DFT results

Formula  Case  Theory  Remark  q(Pt) (Hirshfeld, product) [e]
formation of PtHCl3(CO)2 from PtCl2(CO)2 and HCl by gas-phase oxidative addition  -  ωB97X-D3(BJ)  -  0.45
gas-phase oxidative addition Pt(CH3)2(cod) + NH3 → PtH(CH3)2(NH2)(cod)  cod: 1,5-cyclooctadiene  ωB97X-D3(BJ)  the path may end in a higher isomer of the product  0.50
formation of Pt(NH2)2Cl2(CO) from PtCl2(CO) and N2H4 by gas-phase oxidative addition  -  ωB97X-D3(BJ)  -  0.55